monoclinic-phase (001) HfO2 on top of a-SiO2, O atom (bonded to 1 Si at 1.80 Å and 2 Hf at 2.03 to 2.12 Å; 3.4 Å from the defect's centre; at the interface) at an O vacancy (charge -2; 3.4 Å into the monoclinic HfO2 from the interface) in a stack by HSE06 ΔSCF (remark: atoms' shifts narrowly missed their lab check; one small model of the interface) => O 1s core-level shift (CLS) referenced to the same atom in the defect-free cell -0.06 eV
amorphous indium gallium zinc oxide with an atomic ratio of In:Ga:Zn = 10:1:1, O atom (of those within 4 Å) whose 1s level changes most at an O vacancy holding one H (charge +1) by LAK ΔSCF on r2SCAN geometries (remark: not checked against measurements; a learned potential made the glass; without the cell's charged background, about 0.2 eV higher per unit of positive charge; some sites aren't minima in HSE06) => mean O 1s core-level binding-energy shift over 21 sites (relative to the O mean in the defect-free film) 0.25 eV, lowest of 21 site-resolved oxygen 1s binding-energy shifts, with the oxygen mean in the defect-free film taken as zero -0.46 eV, O 1s chemical shift with respect to the average O 1s binding energy in the defect-free film, highest of 21 sites 0.88 eV, mean O 1s binding energy of the 7 sites bound to 3 In minus that of all O atoms in the defect-free film 0.01 eV, mean O 1s binding energy of the 4 sites bound to 4 In minus that of all O atoms in the defect-free film 0.19 eV
a-Al2O3 between two TiN(001) contacts (5.2 extra O/nm²), O atom (bonded to 4 Al at 1.84 to 2.18 Å; 2.9 Å from the defect's centre; 5.0 Å into the amorphous Al2O3 from the electrode's outer plane) at an O vacancy (2.1 Å into the amorphous Al2O3 from the electrode's outer plane) in a stack by r2SCAN ΔSCF (remark: atoms' shifts narrowly missed their lab check; one small model of the interface; the stack has a lower, rebuilt form) => O 1s core-level shift (CLS) referenced to the same atom in the defect-free cell 1.14 eV
ZrO2 on Al2O3 (both amorphous), O atom (bonded to 3 Zr at 2.06 to 2.11 Å; 3.5 Å from the defect's centre; 4.9 Å into the amorphous ZrO2 from the interface) at interstitial H (charge +1; 5.1 Å into the amorphous ZrO2 from the interface) in a stack by r2SCAN ΔSCF on HSE06 geometries (remark: atoms' shifts narrowly missed their lab check; one small model of the interface; includes a wider rearrangement of the stack) => O 1s BE shift (reference: mean peak position inside the amorphous ZrO2, defect absent) 0.13 eV
cubic In2O3, defect pair of substitutional N on the O site and substitutional Mo on the In site, charge +2, on the In site with 6 O at 2.13 to 2.23 Å, atom: O with 1 Mo at 1.90 Å and 3 In at 2.30 to 2.42 Å, 1.9 Å from the defect by PBEsol ΔSCF on r2SCAN geometries (remark: such values missed their lab check) => change in oxygen 1s binding energy from its perfect-crystal value 1.22 eV
amorphous indium-gallium oxide (1:1 In:Ga), O atom (neighbours Ga at 1.79 Å (which has 4 O), In at 2.11 Å (5 O), In at 2.12 Å (6 O)), pristine, quenched model 5 by r2SCAN ΔSCF (remark: not checked against measurements; a learned potential made the glass) => oxygen 1s core-level binding energy minus its mean value in the film without defects -0.13 eV
clean Cu(111), O atom (in C3NiO3; bonded to C; one of 3 alike) of the adsorbed product of the step Ni(CO)4 → Ni(CO)3* + CO*, coverage = 1.14/nm2 by PBEsol ΔSCF on r2SCAN+rVV10 geometries (remark: not checked against measurements; the product may have lower forms) => ΔBE(O 1s) vs. O bonded to C in Ni(CO)4(g) (adsorbate-free surface work function Φ added) -2.93 eV
(101) surface of α-cristobalite SiO2 with a single-silanol density of 4.9 nm⁻², O atom (in a molecule with no bond to the surface; bonded to C and Si; accepting an H bond from O; one of 3 alike) of intact adsorbed SiMe(OMe)3, coverage = 0.61/nm2 by r2SCAN ΔSCF on r2SCAN+rVV10 geometries (remark: not checked against measurements) => core-level O 1s binding-energy shift (relative to O bonded to C and Si in gaseous SiMe(OMe)3) 0.78 eV, initial-state part of the O 1s shift (relative to O bonded to C and Si in gaseous SiMe(OMe)3) 1.58 eV, final-state (screening) part of the O 1s shift (relative to O bonded to C and Si in gaseous SiMe(OMe)3) -0.80 eV
amorphous indium gallium zinc oxide with an atomic ratio of In:Ga:Zn = 2:3:1, O atom (of those within 4 Å) whose 1s level changes most at an O vacancy (charge 0) by LAK ΔSCF on r2SCAN geometries (remark: not checked against measurements; a learned potential made the glass; some sites may ionize in a larger cell; some sites include a lasting rearrangement of the glass) => mean O 1s core-level binding-energy shift over 32 sites (relative to the O mean in the defect-free film) -0.16 eV, lowest of 32 site-resolved oxygen 1s binding-energy shifts, with the oxygen mean in the defect-free film taken as zero -1.08 eV, O 1s chemical shift with respect to the average O 1s binding energy in the defect-free film, highest of 32 sites 1.27 eV, intersite spread in the chemical shift of the O 1s photoelectron binding energy (1σ, 32 sites) 0.55 eV, O 1s core-level shift (CLS) from the mean O 1s binding energy of the defect-free film, averaged over the 6 sites with 2 In and 1 Ga nearest neighbours -0.56 eV, average O 1s binding energy shift of the 3 O atoms coordinated by 2 In, 1 Ga and 1 Zn, with respect to the O average in the defect-free film 0.06 eV
amorphous indium-gallium oxide (1:2 In:Ga), O atom (neighbours Ga at 1.85 Å (which has 4 O), In at 2.08 Å (5 O), In at 2.19 Å (6 O); 2.56 Å from the defect) at interstitial H (charge -1; as H on metal; nearest metals Ga at 1.5 Å, Ga at 2.8 Å, Ga at 3.0 Å, Ga at 3.3 Å and In at 3.4 Å) by HSE06 ΔSCF on r2SCAN geometries (remark: not checked against measurements; a learned potential made the glass; usually not the lowest form at this charge; without the cell's charged background, about 0.2 eV higher per unit of positive charge) => oxygen 1s core-level binding energy minus its mean value in the film without defects -0.55 eV
amorphous Al2O3 with 7.2 OH per nm², O atom (bonded to C and Si, and to Al of the surface) of intact adsorbed Si(OEt)4, coverage 0.45 per nm² by r2SCAN ΔSCF on r2SCAN+rVV10 geometries (remark: not checked against measurements; one small patch, and a learned potential made the glass; the surface is metastable, as it has a lower form) => O 1s core-level shift (CLS) referenced to O bonded to C and Si in gas-phase tetraethoxysilane 1.05 eV, initial-state part of the O 1s shift (relative to O bonded to C and Si in gaseous Si(OEt)4) 2.01 eV, final-state (screening) part of the O 1s shift (relative to O bonded to C and Si in gaseous Si(OEt)4) -0.96 eV
SiO2 film on the Si(001) substrate, O atom (bonded to 2 Si at 1.60 to 1.62 Å with an angle of 163°; 2.7 Å from the defect's centre; 3.8 Å into the amorphous SiO2 from the interface) at a Si dangling bond (backed by three O) with added CH3 (charge 0; 2.8 Å into the amorphous SiO2 from the interface) in a stack by PBEsol ΔSCF on HSE06 geometries (remark: atoms' shifts narrowly missed their lab check; one small model of the interface) => O 1s BE shift (reference: mean peak position inside the amorphous SiO2, defect absent) -0.35 eV, O 1s initial-state shift with respect to the average binding energy in the interior of the amorphous SiO2 without the defect -0.20 eV, O 1s binding energy shift arising from final-state effects, relative to the average line inside the amorphous SiO2 in the absence of the defect -0.15 eV
Al2O3 on InGaZnO4 (both amorphous), O atom (bonded to 1 Zn at 1.94 Å, 1 Ga at 1.99 Å and 1 In at 2.10 Å; 2.8 Å from the defect's centre; 6.6 Å into the amorphous InGaZnO4 from the other interface) at an O vacancy with added 2 H (charge +4; 6.3 Å into the amorphous InGaZnO4 from the interface) in a stack by r2SCAN ΔSCF on HSE06 geometries (remark: atoms' shifts narrowly missed their lab check; one small model of the interface; includes a wider rearrangement of the stack; an unsure alignment; the passivant doesn't stay bonded at the defect) => O 1s core-level shift (CLS) referenced to the same atom in the defect-free cell 1.12 eV
amorphous Ga-Zn oxide (Ga:Zn = 1:1), O atom (neighbours Ga at 1.87 Å (which has 5 O), Zn at 1.93 Å (4 O), Zn at 2.00 Å (3 O); 3.2 Å from the defect) at an O vacancy (charge 0; the missing O was bonded to 1 Ga and 3 Zn; nearest metals Zn at 1.6 Å, Zn at 1.6 Å, Zn at 1.9 Å, Ga at 2.2 Å and Ga at 3.2 Å) by r2SCAN ΔSCF (remark: not checked against measurements; a learned potential made the glass) => oxygen 1s core-level binding energy minus its mean value in the film without defects -0.56 eV
HfO2 on Al2O3 (both amorphous), O atom (bonded to 4 Hf at 2.11 to 2.59 Å; 4.5 Å from the defect's centre; 3.4 Å into the amorphous HfO2 from the other interface) at an O vacancy (charge +1; spin moment 1 μB; 4.1 Å into the amorphous HfO2 from the interface) in a stack by PBEsol ΔSCF on HSE06 geometries (remark: atoms' shifts narrowly missed their lab check; one small model of the interface; the mean of any spin-split line; includes a wider rearrangement of the stack) => O 1s BE shift (reference: mean peak position inside the amorphous HfO2, defect absent) -0.10 eV
Hf0.5Zr0.5O2 on SiO2 (both amorphous), O atom (bonded to 1 Zr at 2.05 Å and 2 Hf at 2.11 to 2.13 Å; 5.1 Å from the defect's centre; 2.8 Å into the amorphous Hf0.5Zr0.5O2 from the interface) at an O vacancy (charge 0; 5.6 Å into the amorphous Hf0.5Zr0.5O2 from the interface) in a stack by r2SCAN ΔSCF on HSE06 geometries (remark: atoms' shifts narrowly missed their lab check; one small model of the interface; includes a wider rearrangement of the stack) => O 1s core-level shift (CLS) referenced to the same atom in the defect-free cell 0.13 eV
monoclinic ZrO2 (P21/c), C on O's site next to La on Zr's site, charge -1, on the O site with 4 Zr at 2.15 to 2.27 Å, atom: O with 2 Zr at 1.99 to 2.10 Å and 1 La at 2.32 Å, 2.3 Å from the defect by r2SCAN ΔSCF (remark: such values missed their lab check) => O 1s binding energy shift with respect to the corresponding site in the pristine bulk -0.59 eV, O 1s binding energy minus its site-averaged value in the defect-free lattice -0.82 eV, initial-state O 1s binding-energy shift with respect to the corresponding site in the pristine crystal -0.58 eV, core-hole screening component of the oxygen 1s XPS chemical shift vs. the same crystallographic site in the defect-free crystal -0.01 eV
SiO2 on polar GaN surfaces, O atom (bonded to 3 Ga at 1.91 to 1.95 Å; 0.3 Å from the defect's centre; 1.4 Å into the GaN from the interface at the Ga face (0001) of GaN) at an N vacancy (charge -1; 1.3 Å into the GaN from the interface at the Ga face (0001) of GaN) in a stack by PBEsol ΔSCF on HSE06 geometries (remark: atoms' shifts narrowly missed their lab check; one small model of the interface; atoms move off their sites; includes this model's interface dipole) => O 1s BE shift (reference: mean peak position inside the amorphous SiO2, defect absent) -1.03 eV, O 1s initial-state shift with respect to the average binding energy in the interior of the amorphous SiO2 without the defect 0.89 eV, O 1s binding energy shift arising from final-state effects, relative to the average line inside the amorphous SiO2 in the absence of the defect -1.92 eV
amorphous indium-gallium oxide (2:1 In:Ga), O atom (of a hydroxyl; neighbours In at 2.03 Å (which has 4 O), In at 2.17 Å (6 O); H at 0.969 Å; 0.97 Å from the defect) at interstitial H (charge +1; as a hydroxyl; nearest metals In at 2.4 Å, In at 2.4 Å, In at 3.0 Å, Ga at 3.1 Å and Ga at 3.1 Å) by HSE06 ΔSCF on r2SCAN geometries (remark: a learned potential made the glass; without the cell's charged background, about 0.2 eV higher per unit of positive charge) => oxygen 1s core-level binding energy minus its mean value in the film without defects 1.16 eV
α-SnO (P4/nmm), In on Sn's site next to a vacancy of O, charge -1, atom: O with 3 Sn at 2.17 to 2.19 Å and 1 In at 2.38 Å, 2.4 Å from the defect by r2SCAN ΔSCF (remark: such values missed their lab check) => change in oxygen 1s binding energy from its perfect-crystal value -0.35 eV, initial-state component of the oxygen 1s XPS chemical shift, referenced to the defect-free host -0.36 eV, core-hole screening component of the oxygen 1s XPS chemical shift vs. the defect-free crystal 0.01 eV
amorphous In-Zn oxide (In:Zn = 5:1), O atom (of those within 4 Å) whose 1s level changes most at interstitial H (charge -1) by HSE06 ΔSCF on r2SCAN geometries (remark: not checked against measurements; a learned potential made the glass; without the cell's charged background, about 0.2 eV higher per unit of positive charge; some sites aren't minima in HSE06; some sites include a lasting rearrangement of the glass; most sites probably have a lower form) => mean O 1s core-level binding-energy shift over 30 sites (relative to the O mean in the defect-free film) -0.30 eV, lowest of 30 site-resolved oxygen 1s binding-energy shifts, with the oxygen mean in the defect-free film taken as zero -1.03 eV, O 1s chemical shift with respect to the average O 1s binding energy in the defect-free film, highest of 30 sites 0.42 eV, mean O 1s binding energy of the 11 sites bound to 3 In minus that of all O atoms in the defect-free film -0.53 eV, O 1s core-level shift (CLS) from the mean O 1s binding energy of the defect-free film, averaged over the 9 sites with 3 In and 1 Zn nearest neighbours -0.13 eV, mean O 1s binding energy of the 7 sites bound to 4 In minus that of all O atoms in the defect-free film -0.13 eV
bare InP(110), O atom (bonded to P of the surface; accepting an H bond from O) of reacted H2O2 (split into O (on P) and H2O (on In)), coverage 0.68 per nm² by PBEsol ΔSCF on r2SCAN+rVV10 geometries (remark: not checked against measurements; other products may be lower) => shift in oxygen 1s binding energy from that of oxygen bonded to hydrogen and oxygen in H2O2 vapor -6.14 eV
rhombohedral LaAlO3, defect pair of substitutional Mg on the Al site and substitutional F on the O site, charge 0, atom: O with 1 Al at 1.85 Å, 1 Mg at 1.99 Å and 4 La at 2.46 to 2.91 Å, 2.0 Å from the defect by HSE06 ΔSCF on r2SCAN geometries (remark: such values missed their lab check) => change in oxygen 1s binding energy from its perfect-crystal value -0.35 eV
amorphous indium gallium zinc oxide with an atomic ratio of In:Ga:Zn = 3:2:1, O atom (neighbours Ga at 1.80 Å (which has 4 O), Ga at 1.89 Å (3 O), Zn at 1.94 Å (4 O); 3.0 Å from the defect) at an O vacancy (charge 0; the missing O was bonded to 1 In, 1 Ga and 1 Zn; nearest metals Zn at 1.5 Å, Ga at 1.7 Å, In at 2.5 Å, In at 3.1 Å and Ga at 3.4 Å) by LAK ΔSCF on r2SCAN geometries (remark: not checked against measurements; a learned potential made the glass) => oxygen 1s core-level binding energy minus its mean value in the film without defects 0.15 eV
hydroxylated monoclinic HfO2(-111), with 2.3 terminal OH and 2.3 bridging OH per nm², O atom (bonded to C) of intact adsorbed Co(CO)3(NO), coverage 0.76 per nm² by PBEsol ΔSCF on r2SCAN+rVV10 geometries (remark: not checked against measurements; a bond of the surface opens) => O 1s XPS chemical shift referenced to the O atom bonded to C in the free Co(CO)3(NO) molecule -1.82 eV
Al2O3 on InGaZn4O7 (both amorphous), O atom (bonded to 3 Zn at 2.00 to 2.07 Å and 1 In at 2.17 Å; 6.0 Å from the defect's centre; 6.9 Å into the amorphous InGaZn4O7 from the interface) at N on O's site with added H (charge +3; spin moment 1 μB; 5.8 Å into the amorphous InGaZn4O7 from the interface) in a stack by HSE06 ΔSCF (remark: atoms' shifts narrowly missed their lab check; one small model of the interface; the mean of any spin-split line; includes a wider rearrangement of the stack; atoms move off their sites) => O 1s BE shift (reference: mean peak position inside the amorphous InGaZn4O7, defect absent) 0.01 eV
HfO2/SiO2 on Si0.75Ge0.25(001) pseudomorphically strained to Si, O atom (bonded to 2 Si at 1.65 to 1.66 Å with an angle of 142°; 2.1 Å from the defect's centre; 0.1 Å into the Si0.75Ge0.25 from the Si0.75Ge0.25/SiO2 interface at the channel's upper face) at a Si dangling bond (backed by one Ge, one O and one Si) with added F (charge 0; 0.2 Å into the Si0.75Ge0.25 from the Si0.75Ge0.25/SiO2 interface at the channel's upper face) in a stack by PBEsol ΔSCF on HSE06 geometries (remark: atoms' shifts narrowly missed their lab check; one small model of the interface; the alloy is an ordered stand-in) => O 1s core-level shift (CLS) referenced to the same atom in the defect-free cell 0.16 eV, contribution of initial-state effects to the oxygen 1s XPS shift compared with the same atom without the defect 0.15 eV, final-state (screening) contribution to the O 1s binding energy shift relative to the same atom in the defect-free structure 0.01 eV
amorphous indium gallium zinc oxide with an atomic ratio of In:Ga:Zn = 1:2:1, O atom (neighbours Ga at 1.80 Å (which has 4 O), Ga at 1.89 Å (5 O), Ga at 1.97 Å (5 O)), pristine, quenched model 8 by HSE06 ΔSCF on r2SCAN geometries (remark: not checked against measurements; a learned potential made the glass) => oxygen 1s core-level binding energy minus its mean value in the film without defects 0.22 eV
Al2O3 on Ga-terminated GaSb(001), O atom (bonded to 3 Al at 1.71 to 1.89 Å; 1.8 Å into the amorphous Al2O3 from the interface) in a stack by r2SCAN ΔSCF on HSE06 geometries (remark: atoms' shifts narrowly missed their lab check; one small model of the interface) => O 1s CLS vs. mean BE inside a-Al2O3 -0.98 eV
clean W(110), O atom (bonded to C and Al, and to W of the surface) of intact adsorbed AlMe2(OiPr), coverage = 0.88/nm2 by PBEsol ΔSCF on r2SCAN+rVV10 geometries (remark: not checked against measurements; at best metastable, as a reacted form is lower) => core-level O 1s binding-energy shift (relative to O bonded to C and Al in gaseous AlMe2(OiPr), after adding the adsorbate-free surface's work function) -0.16 eV
β-phase Ga2O3(001) with an amorphous SiO2 overlayer, O atom (bonded to 2 Ga at 1.77 to 1.82 Å with an angle of 144°; 1.1 Å into the β-Ga2O3 from the interface) in a stack by HSE06 ΔSCF (remark: atoms' shifts narrowly missed their lab check; one small model of the interface) => O 1s CLS vs. the average BE in the β-Ga2O3 interior -0.82 eV
amorphous gallium-zinc oxide (5:1 Ga:Zn), O atom (neighbours Ga at 1.84 Å (which has 4 O), Ga at 1.87 Å (4 O), Ga at 1.88 Å (5 O); 1.93 Å from the defect) at an O vacancy (charge +2; the missing O was bonded to 3 Ga; nearest metals Ga at 2.0 Å, Ga at 2.1 Å, Ga at 2.7 Å, Ga at 2.9 Å and Ga at 3.3 Å) by r2SCAN ΔSCF (remark: not checked against measurements; a learned potential made the glass; includes a lasting rearrangement of the glass; without the cell's charged background, about 0.2 eV higher per unit of positive charge) => oxygen 1s core-level binding energy minus its mean value in the film without defects 0.61 eV